Simulation summary

PBEsol+U predicts that Ba2NiPdO6 (P-3m1) has an effective mass of electrons of 2.60 m0.